Relaxed structures from a DFT study of these cases:
- an O vacancy with added 2 H near the interface of GeO2 on Ge(001)
- an O vacancy near the interface of GeO2 on Ge(001)

They can include metastable forms and reference structures, such as a clean host or a free molecule. Learned potentials proposed many of the starting structures, and made any amorphous part.

A periodic cell (Ge124H8O62, charge +4), relaxed in r2SCAN:
194
Lattice="11.3532 0 0 0 11.3532 0 0.4811 -0.3806 28.5721" pbc="T T T"
H 4.354 9.279 0.049
O 4.985 4.851 0.099
O 5.779 0.551 0.615
O 3.156 2.829 0.84
O 8.567 8.242 0.788
H 11.139 5.43 1.007
Ge 7.199 1.379 1.294
Ge 2.02 7.432 1.261
Ge 9.76 9.478 1.286
Ge 1.952 1.658 1.439
Ge 4.275 4.04 1.494
Ge 10.162 4.363 1.496
Ge 3.854 9.168 1.47
Ge 7.433 7.116 1.622
Ge 0.194 8.389 2.666
Ge 3.048 11.173 2.708
Ge 8.607 11.205 2.656
Ge 0.154 2.765 2.756
Ge 5.908 2.791 2.845
Ge 2.928 5.651 2.762
Ge 5.727 8.365 2.857
Ge 8.726 5.594 3.006
Ge 4.483 1.252 4.142
Ge 10.07 1.266 4.089
Ge 1.518 9.877 4.144
Ge 1.541 4.197 4.178
Ge 10.199 7.039 4.242
Ge 7.185 9.866 4.15
Ge 7.256 4.175 4.31
Ge 4.4 6.912 4.274
Ge 3.013 2.725 5.55
Ge 8.706 2.69 5.62
Ge 2.955 8.422 5.6
Ge 8.67 8.454 5.584
Ge 0.11 11.252 5.606
Ge 5.809 5.546 5.73
Ge 0.194 5.59 5.697
Ge 5.848 11.25 5.674
Ge 1.566 1.325 6.974
Ge 10.105 4.138 7.033
Ge 7.271 7.022 7.019
Ge 4.399 9.818 7.022
Ge 10.063 9.842 7.045
Ge 7.279 1.307 7.058
Ge 4.392 4.098 7.069
Ge 1.601 7.002 7.077
Ge 2.974 -0.094 8.428
Ge 8.674 5.58 8.443
Ge 8.672 -0.107 8.516
Ge 0.179 2.726 8.464
Ge 5.84 2.708 8.491
Ge 3.004 5.555 8.505
Ge 5.838 8.412 8.467
Ge 11.492 8.409 8.477
Ge 1.586 9.827 9.849
Ge 4.391 1.293 9.869
Ge 10.121 1.313 9.891
Ge 1.575 4.132 9.908
Ge 7.259 4.171 9.853
Ge 4.444 6.982 9.889
Ge 10.08 6.976 9.886
Ge 7.236 9.827 9.909
Ge 5.769 -0.125 11.322
Ge 11.542 -0.132 11.303
Ge 3.008 2.709 11.341
Ge 8.695 2.778 11.272
Ge 5.846 5.551 11.321
Ge 11.505 5.558 11.323
Ge 3.018 8.424 11.288
Ge 8.661 8.395 11.33
Ge 7.209 1.375 12.601
Ge 1.621 1.237 12.742
Ge 1.603 7.003 12.677
Ge 7.231 6.972 12.742
Ge 10.131 9.803 12.709
Ge 10.102 4.141 12.756
Ge 4.421 4.153 12.754
Ge 4.372 9.818 12.795
Ge 8.626 -0.047 13.938
Ge 11.559 2.663 14.113
Ge 5.828 2.701 14.163
Ge 2.972 5.578 14.151
Ge 8.692 5.611 14.166
Ge 5.793 8.371 14.19
Ge 11.587 8.378 14.156
Ge 2.973 -0.148 14.308
Ge 10.072 1.221 15.418
Ge 7.316 9.851 15.371
Ge 1.594 4.104 15.521
Ge 7.313 4.125 15.539
Ge 10.188 6.954 15.573
Ge 4.503 1.241 15.659
Ge 4.265 7.067 15.685
Ge 1.524 9.768 15.778
Ge 9.153 8.895 16.629
Ge 8.97 2.87 16.824
Ge 5.618 5.363 16.813
Ge 10.858 10.749 16.807
Ge 6.045 -0.184 16.934
Ge 3.275 2.97 16.924
Ge 11.345 5.266 16.933
O 10.073 4.119 17.373
Ge 2.919 8.398 17.355
O 4.503 4.176 17.464
H 6.911 0.659 17.866
O 8.381 8.569 18.227
H 0.607 5.646 18.257
O 10.761 0.166 18.41
O 8.377 2.216 18.362
O 2.518 2.409 18.418
Ge 4.633 9.831 18.393
O 2.168 7.409 18.682
O 3.914 -0.237 19.333
Ge 6.626 7.022 19.284
O 10.728 7.417 19.42
O 6.784 4.11 19.609
O 5.565 8.665 19.619
O 1.081 9.711 19.66
Ge 9.241 8.292 19.755
Ge 8.245 3.095 19.856
Ge 0.993 7.98 19.875
Ge 11.06 10.766 19.955
Ge 2.552 2.965 20.07
O 9.627 4.073 20.199
O 3.809 4.191 20.234
O 1.086 3.799 20.426
O 7.941 7.363 20.467
O 9.686 9.802 20.517
H 5.628 8.909 20.57
Ge 5.449 4.324 20.73
O 5.598 6.132 20.847
Ge 3.93 0.279 21
O 11.529 0.685 21.005
O 2.853 1.627 21.143
O 7.998 1.962 21.152
H 4.802 6.59 21.16
Ge 10.952 3.93 21.335
O 5.59 0.7 21.351
O 1.321 7.596 21.541
O 3.494 10.223 21.913
O 10.91 5.466 22.105
Ge 6.569 1.901 22.153
O 5.827 3.503 22.199
O 5.604 8.449 22.53
O 10.671 2.747 22.569
Ge 11.236 1.099 22.682
Ge 0.451 6.75 22.834
O 10.03 0.014 23.26
Ge 4.379 9.543 23.261
O 3.409 2.871 23.643
O 10.467 7.605 23.618
O 1.3 0.991 23.694
O 7.724 6.503 23.66
O 6.988 1.554 23.781
Ge 6.14 7.243 23.762
O 1.727 6.249 23.919
O 4.687 6.206 23.878
H 3.998 3.463 24.126
O 3.206 8.647 24.173
O 5.014 10.89 24.157
Ge 2.095 2.255 24.613
Ge 9.252 6.772 24.607
Ge 3.205 6.941 24.576
O 7.909 10.373 24.645
Ge 6.561 0.128 24.696
Ge 9.519 -0.27 24.918
O 0.954 3.551 24.85
O 10.042 5.285 25.084
O 6.022 8.305 25.151
O 10.463 9.771 25.551
H 9.505 0.976 25.778
Ge 11.223 4.326 25.959
O 8.72 7.656 26.033
O 2.798 1.56 26.053
O 6.396 0.708 26.333
O 3.132 6.672 26.301
O 1.692 10.225 26.445
Ge 7.078 8.049 26.521
O 10.356 3.023 26.764
O 0.487 7.735 26.861
Ge 11.538 9.451 26.86
Ge 2.639 0.175 27.084
O 0.851 5.103 27.198
O 6.359 6.627 27.235
Ge 1.738 6.617 27.399
O 6.887 9.472 27.513
O 4.171 10.783 27.499
O 8.094 4.369 27.622
Ge 5.909 10.949 27.579
Ge 9.328 3.239 28.174
Ge 6.924 5.435 28.391
O 10.834 9.905 28.406
O 1.756 0.651 28.521
O 8.571 1.668 28.496

A periodic cell (Ge124H8O62, charge +4), relaxed in r2SCAN:
194
Lattice="11.3532 0 0 0 11.3532 0 0.4811 -0.3806 28.5721" pbc="T T T"
O 4.955 4.841 0.047
H 4.292 9.301 0.041
O 5.748 0.581 0.57
O 8.511 8.232 0.739
O 3.117 2.819 0.786
H 11.09 5.444 1.002
Ge 7.173 1.381 1.294
Ge 1.996 7.442 1.294
Ge 9.706 9.469 1.252
Ge 1.935 1.645 1.426
Ge 4.234 4.032 1.45
Ge 10.128 4.37 1.504
Ge 3.823 9.181 1.474
Ge 7.393 7.109 1.61
Ge 0.136 8.397 2.639
Ge 8.561 11.188 2.629
Ge 0.122 2.751 2.727
Ge 2.897 5.629 2.736
Ge 3.011 11.178 2.716
Ge 5.859 2.795 2.812
Ge 5.687 8.355 2.842
Ge 8.679 5.594 2.999
Ge 4.443 1.261 4.136
Ge 10.021 1.26 4.058
Ge 1.46 9.879 4.125
Ge 7.139 9.86 4.136
Ge 1.496 4.19 4.158
Ge 10.151 7.046 4.23
Ge 7.199 4.173 4.288
Ge 4.349 6.903 4.252
Ge 2.961 2.722 5.531
Ge 8.65 2.684 5.586
Ge 2.897 8.415 5.567
Ge 8.616 8.453 5.567
Ge 11.404 11.252 5.581
Ge 5.754 5.542 5.706
Ge 0.141 5.584 5.667
Ge 5.801 11.248 5.652
Ge 1.503 1.326 6.947
Ge 7.223 1.308 7.035
Ge 4.331 4.103 7.046
Ge 10.039 4.138 6.999
Ge 7.207 7.019 6.994
Ge 4.337 9.816 6.987
Ge 10.003 9.848 7.024
Ge 1.54 7.002 7.05
Ge 2.909 -0.101 8.394
Ge 11.462 2.726 8.432
Ge 8.604 5.575 8.413
Ge 5.767 8.409 8.437
Ge 11.427 8.408 8.449
Ge 8.608 -0.106 8.495
Ge 5.776 2.709 8.464
Ge 2.937 5.556 8.481
Ge 4.317 1.294 9.829
Ge 7.184 4.176 9.831
Ge 10.003 6.976 9.848
Ge 1.52 9.827 9.82
Ge 10.046 1.324 9.866
Ge 1.495 4.137 9.872
Ge 4.368 6.987 9.865
Ge 7.161 9.824 9.873
Ge 5.695 -0.126 11.278
Ge 11.471 -0.128 11.27
Ge 2.928 2.711 11.297
Ge 8.615 2.783 11.259
Ge 5.766 5.556 11.305
Ge 11.419 5.561 11.289
Ge 2.934 8.418 11.277
Ge 8.577 8.384 11.294
Ge 7.112 1.374 12.567
Ge 1.538 1.252 12.705
Ge 4.317 4.152 12.714
Ge 10.009 4.171 12.736
Ge 1.509 6.987 12.656
Ge 7.151 6.981 12.727
Ge 10.054 9.798 12.653
Ge 4.308 9.821 12.755
Ge 8.556 -0.051 13.881
Ge 5.767 2.743 14.118
Ge 11.463 2.679 14.079
Ge 2.896 5.593 14.135
Ge 11.48 8.374 14.123
Ge 8.573 5.594 14.179
Ge 5.684 8.36 14.177
Ge 2.891 -0.15 14.255
Ge 7.258 9.842 15.315
Ge 9.949 1.262 15.36
Ge 1.468 4.132 15.502
Ge 4.415 1.257 15.585
Ge 7.046 4.249 15.552
Ge 10.065 6.992 15.569
Ge 4.31 6.904 15.665
Ge 1.441 9.772 15.707
Ge 8.759 2.922 16.709
Ge 9.068 8.95 16.668
Ge 6.008 -0.144 16.842
Ge 10.805 10.819 16.754
Ge 3.123 2.93 16.884
Ge 11.197 5.283 16.921
Ge 5.783 5.626 17.219
Ge 2.832 8.295 17.217
O 9.865 4.176 17.259
O 4.358 4.216 17.452
H 6.815 0.686 17.838
Ge 4.513 9.858 18.19
O 10.94 0.31 18.328
O 8.358 2.2 18.302
H 0.403 5.597 18.292
O 8.26 8.685 18.27
O 2.501 2.477 18.495
H 4.345 4.15 18.454
O 2.019 7.4 18.589
O 3.947 -0.211 19.258
O 10.592 7.543 19.469
O 1.116 9.741 19.642
O 7.264 4.298 19.746
Ge 9.175 8.545 19.743
Ge 8.561 3.071 19.79
Ge 0.913 8.016 19.82
O 5.254 8.731 19.91
Ge 11.174 10.902 19.87
O 10.165 3.716 19.982
O 4.314 3.953 19.963
Ge 2.829 2.953 20.141
O 9.71 10.069 20.406
H 4.593 9.115 20.563
Ge 5.835 4.424 20.737
O 1.564 3.92 20.806
O 8.005 7.807 20.844
Ge 4.209 0.271 20.906
Ge 6.301 7.678 20.914
O 0.374 0.758 20.97
O 8.273 1.998 21.146
O 5.626 6.112 21.145
O 5.874 0.649 21.243
O 3.149 1.603 21.202
Ge 11.241 3.866 21.347
O 1.263 7.628 21.491
O 3.894 10.07 21.724
O 10.929 5.425 22.019
Ge 6.807 1.891 22.075
O 5.998 3.451 22.161
O 10.88 2.745 22.621
O 5.842 8.253 22.607
Ge 11.396 1.08 22.663
Ge 0.433 6.731 22.764
O 10.18 -0.02 23.2
Ge 4.563 9.488 23.244
O 10.434 7.532 23.582
O 1.455 0.943 23.682
O 7.157 1.527 23.722
O 3.529 2.861 23.721
O 7.751 6.285 23.802
O 1.722 6.271 23.87
O 4.678 6.084 24.048
Ge 6.177 6.98 24.006
O 3.345 8.591 24.047
O 5.194 10.858 24.049
H 4.074 3.484 24.216
Ge 2.197 2.214 24.642
Ge 3.174 6.917 24.591
O 8.038 10.349 24.604
Ge 6.72 0.131 24.659
Ge 9.323 6.692 24.668
Ge 9.661 -0.307 24.857
O 1.048 3.497 24.906
O 10.151 5.236 25.123
O 6.102 8.284 25.154
O 10.592 9.721 25.469
H 9.652 0.939 25.719
Ge 11.306 4.256 26.015
O 8.79 7.659 26.034
O 2.845 1.474 26.078
O 6.478 0.693 26.282
O 3.091 6.762 26.313
O 1.755 10.086 26.491
Ge 7.16 8.05 26.564
O 10.388 2.981 26.794
O 11.78 7.663 26.91
Ge 11.549 9.39 26.869
Ge 2.681 0.076 27.088
O 0.941 5.047 27.232
O 6.417 6.592 27.165
O 4.249 10.693 27.349
Ge 1.731 6.61 27.462
O 6.966 9.487 27.511
Ge 5.958 10.951 27.541
O 8.088 4.341 27.597
Ge 9.322 3.222 28.183
Ge 6.915 5.402 28.378
O 10.759 9.896 28.351
O 1.798 0.534 28.522
O 8.562 1.653 28.493

A periodic cell (Ge124H8O62, charge +2), relaxed in r2SCAN:
194
Lattice="11.3532 0 0 0 11.3532 0 0.4811 -0.3806 28.5721" pbc="T T T"
O 4.971 4.855 0.11
H 4.324 9.299 0.074
O 5.757 0.576 0.618
O 3.147 2.825 0.83
O 8.56 8.235 0.783
H 11.121 5.423 1.017
Ge 7.193 1.376 1.331
Ge 2.02 7.442 1.31
Ge 9.75 9.471 1.315
Ge 1.955 1.658 1.467
Ge 4.262 4.035 1.515
Ge 10.159 4.359 1.539
Ge 3.847 9.179 1.504
Ge 7.43 7.122 1.654
Ge 0.174 8.395 2.67
Ge 3.034 11.183 2.726
Ge 8.59 11.188 2.653
Ge 0.159 2.753 2.77
Ge 5.896 2.797 2.841
Ge 2.928 5.631 2.762
Ge 5.719 8.358 2.869
Ge 8.717 5.6 3.025
Ge 10.055 1.257 4.099
Ge 4.476 1.256 4.169
Ge 1.533 4.195 4.207
Ge 1.507 9.875 4.162
Ge 7.175 9.858 4.18
Ge 7.245 4.17 4.325
Ge 4.384 6.905 4.288
Ge 10.196 7.04 4.274
Ge 3.004 2.718 5.542
Ge 8.691 2.684 5.607
Ge 2.945 8.415 5.59
Ge 8.662 8.451 5.578
Ge 0.096 11.248 5.602
Ge 5.798 5.539 5.725
Ge 0.18 5.578 5.694
Ge 5.84 11.252 5.667
Ge 1.555 1.322 6.98
Ge 10.086 4.128 7.04
Ge 7.262 7.018 7.024
Ge 4.387 9.815 7.024
Ge 7.271 1.303 7.066
Ge 4.38 4.09 7.075
Ge 1.59 6.995 7.082
Ge 10.053 9.836 7.055
Ge 2.962 -0.105 8.408
Ge 0.164 2.721 8.446
Ge 8.657 5.568 8.426
Ge 5.824 8.407 8.447
Ge 8.661 -0.11 8.498
Ge 5.83 2.699 8.472
Ge 2.993 5.55 8.485
Ge 11.483 8.398 8.458
Ge 7.245 4.162 9.849
Ge 1.573 9.818 9.843
Ge 4.379 1.283 9.86
Ge 10.11 1.306 9.886
Ge 1.563 4.125 9.897
Ge 4.434 6.971 9.88
Ge 10.066 6.965 9.878
Ge 7.226 9.818 9.899
Ge 8.683 2.769 11.249
Ge 5.756 -0.14 11.294
Ge 11.529 -0.142 11.278
Ge 2.994 2.7 11.309
Ge 5.832 5.54 11.3
Ge 11.491 5.547 11.296
Ge 3.006 8.41 11.262
Ge 8.649 8.385 11.304
Ge 7.195 1.362 12.583
Ge 1.605 1.231 12.721
Ge 4.401 4.144 12.736
Ge 10.089 4.134 12.739
Ge 1.585 6.995 12.661
Ge 7.221 6.959 12.726
Ge 10.114 9.799 12.692
Ge 4.362 9.801 12.776
Ge 8.615 -0.056 13.916
Ge 5.801 2.682 14.126
Ge 11.543 2.652 14.081
Ge 2.951 5.566 14.126
Ge 8.681 5.602 14.14
Ge 11.567 8.371 14.132
Ge 5.788 8.361 14.167
Ge 2.958 -0.167 14.27
Ge 10.066 1.208 15.4
Ge 7.313 9.839 15.36
Ge 1.573 4.088 15.504
Ge 7.306 4.094 15.501
Ge 4.478 1.22 15.63
Ge 10.171 6.949 15.56
Ge 4.257 7.055 15.666
Ge 1.519 9.75 15.756
Ge 9.153 8.895 16.623
Ge 5.587 5.307 16.731
Ge 8.963 2.856 16.801
Ge 10.867 10.741 16.787
Ge 6.03 -0.19 16.904
Ge 3.244 2.934 16.895
Ge 11.328 5.259 16.904
Ge 2.919 8.387 17.341
O 4.493 4.127 17.426
O 10.039 4.127 17.36
H 6.883 0.663 17.84
H 0.584 5.647 18.232
O 8.394 8.599 18.243
O 10.802 0.173 18.395
O 8.385 2.209 18.355
O 2.503 2.404 18.418
Ge 4.628 9.833 18.376
O 2.175 7.404 18.689
O 3.913 -0.234 19.328
Ge 6.667 7.07 19.283
O 10.735 7.439 19.437
O 6.814 4.121 19.609
O 5.567 8.699 19.624
O 1.115 9.716 19.676
Ge 8.268 3.096 19.841
Ge 9.258 8.334 19.769
Ge 1.008 7.983 19.879
Ge 11.102 10.787 19.941
Ge 2.583 2.974 20.059
O 9.66 4.061 20.191
O 3.84 4.205 20.195
O 1.129 3.812 20.464
O 7.956 7.43 20.502
O 9.72 9.844 20.52
H 5.632 8.959 20.567
Ge 5.473 4.342 20.72
O 5.628 6.137 20.882
Ge 3.955 0.278 20.991
O 11.58 0.7 21
O 2.916 1.656 21.149
O 8.018 1.971 21.148
H 4.829 6.586 21.199
O 5.624 0.672 21.343
Ge 10.975 3.929 21.339
O 1.326 7.596 21.549
O 3.509 10.231 21.919
Ge 6.584 1.895 22.14
O 10.92 5.461 22.117
O 5.822 3.485 22.179
O 10.679 2.74 22.564
O 5.616 8.457 22.554
Ge 11.276 1.104 22.68
Ge 0.459 6.749 22.845
O 10.088 0.002 23.263
Ge 4.389 9.551 23.273
O 10.473 7.603 23.627
O 1.349 1.019 23.68
O 3.407 2.938 23.685
O 7.732 6.507 23.68
O 6.994 1.561 23.774
Ge 6.15 7.253 23.788
O 4.696 6.218 23.901
O 1.745 6.251 23.919
H 4.005 3.506 24.185
O 3.213 8.656 24.182
O 5.031 10.903 24.154
Ge 2.101 2.281 24.64
Ge 9.26 6.778 24.629
Ge 3.21 6.951 24.601
O 7.932 10.389 24.615
Ge 6.58 0.135 24.7
Ge 9.544 -0.267 24.917
O 0.918 3.539 24.869
O 10.047 5.289 25.099
O 6.041 8.316 25.174
O 10.462 9.77 25.569
H 9.524 0.99 25.761
Ge 11.216 4.332 26
O 8.728 7.669 26.046
O 2.804 1.577 26.071
O 6.425 0.706 26.336
O 3.14 6.674 26.317
O 1.671 10.268 26.431
Ge 7.087 8.046 26.557
O 10.345 3.035 26.799
O 0.523 7.746 26.839
Ge 11.544 9.456 26.882
Ge 2.643 0.185 27.102
O 0.867 5.116 27.207
O 6.374 6.618 27.248
Ge 1.755 6.632 27.444
O 4.184 10.772 27.439
O 6.905 9.486 27.523
Ge 5.916 10.958 27.592
O 8.089 4.368 27.655
Ge 9.32 3.238 28.225
Ge 6.918 5.431 28.435
O 10.834 9.895 28.421
O 1.765 0.64 28.539
O 8.567 1.662 28.52

A periodic cell (Ge124H8O62, charge +2), relaxed in r2SCAN:
194
Lattice="11.3532 0 0 0 11.3532 0 0.4811 -0.3806 28.5721" pbc="T T T"
H 4.329 9.305 0.049
O 4.969 4.853 0.096
O 5.783 0.509 0.586
O 8.579 8.235 0.75
O 3.158 2.81 0.817
H 11.138 5.402 0.982
Ge 7.197 1.356 1.29
Ge 2.025 7.43 1.274
Ge 9.771 9.465 1.293
Ge 1.961 1.649 1.458
Ge 4.269 4.025 1.5
Ge 10.166 4.343 1.499
Ge 3.852 9.172 1.479
Ge 7.438 7.126 1.612
Ge 8.603 11.182 2.628
Ge 2.933 5.622 2.74
Ge 0.185 8.379 2.65
Ge 3.04 11.169 2.71
Ge 0.163 2.746 2.752
Ge 5.904 2.775 2.812
Ge 5.73 8.353 2.841
Ge 8.721 5.59 2.983
Ge 10.066 1.245 4.081
Ge 1.518 9.857 4.147
Ge 4.486 1.241 4.151
Ge 1.54 4.186 4.19
Ge 10.201 7.021 4.247
Ge 7.188 9.849 4.157
Ge 7.258 4.154 4.292
Ge 4.398 6.895 4.263
Ge 3.014 2.705 5.524
Ge 8.702 2.673 5.588
Ge 2.96 8.401 5.574
Ge 8.672 8.436 5.558
Ge 0.107 11.233 5.585
Ge 5.812 5.522 5.697
Ge 0.187 5.566 5.678
Ge 5.852 11.238 5.65
Ge 1.569 1.306 6.965
Ge 10.099 4.112 7.027
Ge 7.274 6.999 7.006
Ge 4.402 9.799 7.012
Ge 10.065 9.819 7.038
Ge 7.285 1.29 7.05
Ge 4.394 4.077 7.055
Ge 1.603 6.98 7.065
Ge 0.178 2.703 8.435
Ge 8.67 5.551 8.414
Ge 0.146 8.383 8.444
Ge 5.839 8.387 8.434
Ge 2.977 11.233 8.397
Ge 5.845 2.686 8.457
Ge 3.007 5.534 8.47
Ge 8.675 11.227 8.484
Ge 4.398 1.268 9.848
Ge 7.26 4.143 9.841
Ge 1.589 9.801 9.835
Ge 10.125 1.288 9.877
Ge 1.581 4.108 9.886
Ge 10.084 6.948 9.865
Ge 4.449 6.951 9.872
Ge 7.244 9.798 9.887
Ge 8.697 2.748 11.245
Ge 3.015 2.684 11.3
Ge 5.849 5.522 11.297
Ge 11.508 5.529 11.286
Ge 3.023 8.393 11.258
Ge 8.669 8.366 11.295
Ge 0.191 11.191 11.274
Ge 5.776 11.196 11.281
Ge 7.214 1.336 12.584
Ge 1.627 1.214 12.71
Ge 4.422 4.121 12.737
Ge 10.104 4.118 12.731
Ge 7.243 6.941 12.722
Ge 1.602 6.975 12.658
Ge 10.129 9.777 12.692
Ge 4.387 9.785 12.768
Ge 8.629 -0.084 13.926
Ge 11.561 2.634 14.066
Ge 5.822 2.652 14.132
Ge 2.974 5.549 14.124
Ge 8.698 5.581 14.143
Ge 11.582 8.349 14.135
Ge 5.819 8.351 14.163
Ge 2.982 -0.183 14.261
Ge 10.093 1.186 15.392
Ge 7.331 9.82 15.391
Ge 1.592 4.064 15.49
Ge 7.334 4.06 15.507
Ge 4.498 1.187 15.644
Ge 10.187 6.928 15.571
Ge 4.293 7.046 15.653
Ge 1.552 9.731 15.745
Ge 5.608 5.284 16.715
Ge 9.178 8.877 16.652
Ge 8.998 2.823 16.808
Ge 10.906 10.726 16.783
Ge 6.046 -0.217 16.946
Ge 3.257 2.911 16.885
Ge 11.354 5.232 16.899
Ge 2.971 8.385 17.328
O 4.476 4.139 17.388
O 10.074 4.095 17.363
H 6.909 0.66 17.851
H 0.615 5.618 18.225
O 8.435 8.602 18.295
O 10.866 0.173 18.389
O 8.448 2.152 18.359
O 2.544 2.411 18.425
Ge 4.657 9.808 18.449
O 2.209 7.368 18.641
O 3.91 -0.254 19.369
Ge 6.434 6.946 19.438
O 10.79 7.42 19.435
O 6.751 3.987 19.558
O 1.179 9.694 19.62
Ge 9.37 8.386 19.744
O 5.552 8.673 19.732
Ge 8.239 3.055 19.83
Ge 1.081 7.965 19.849
Ge 11.204 10.8 19.93
Ge 2.627 3.045 20.048
O 9.603 4.071 20.197
O 3.866 4.276 20.197
O 1.12 3.832 20.393
O 9.823 9.861 20.54
O 8.064 7.486 20.586
Ge 5.502 4.434 20.749
H 5.411 8.782 20.712
O 5.777 6.161 20.938
Ge 3.939 0.322 21.015
O 11.692 0.684 21.009
O 2.945 1.731 21.149
O 8.016 1.943 21.155
Ge 10.973 3.93 21.28
O 5.609 0.669 21.396
H 8.132 7.143 21.509
O 1.367 7.606 21.526
O 10.912 5.48 22.041
O 3.414 10.33 21.985
Ge 6.571 1.925 22.139
O 5.839 3.521 22.187
O 10.706 2.739 22.511
O 5.554 8.555 22.476
Ge 11.328 1.115 22.672
Ge 0.471 6.748 22.786
O 10.146 -0.002 23.246
Ge 4.333 9.601 23.281
O 7.753 6.669 23.372
O 10.457 7.627 23.508
Ge 6.081 7.257 23.603
O 1.386 1.06 23.69
O 3.417 3.004 23.688
O 6.97 1.595 23.78
O 4.669 6.197 23.817
O 1.71 6.253 23.904
H 4.033 3.554 24.186
O 3.193 8.647 24.177
O 5.005 10.903 24.214
Ge 9.235 6.798 24.491
O 7.925 10.411 24.546
Ge 2.114 2.342 24.64
Ge 3.203 6.931 24.551
Ge 6.572 0.156 24.683
O 0.901 3.579 24.829
Ge 9.538 -0.262 24.88
O 10.006 5.3 24.967
O 6.011 8.252 25.046
O 10.39 9.752 25.582
H 9.518 0.999 25.717
Ge 11.165 4.368 25.927
O 8.656 7.611 25.921
O 2.808 1.668 26.092
O 6.444 0.706 26.33
O 3.143 6.605 26.262
O 1.608 10.403 26.335
Ge 7.021 8.005 26.448
O 10.303 3.063 26.726
O 0.6 7.807 26.75
Ge 11.554 9.498 26.84
Ge 2.634 0.241 27.075
O 0.772 5.174 27.156
O 6.337 6.591 27.189
Ge 1.754 6.635 27.389
O 6.847 9.445 27.41
O 4.159 10.79 27.407
O 8.079 4.372 27.627
Ge 5.898 10.939 27.55
Ge 9.314 3.238 28.182
Ge 6.906 5.437 28.397
O 10.885 9.886 28.411
O 1.762 0.643 28.53
O 8.563 1.66 28.481
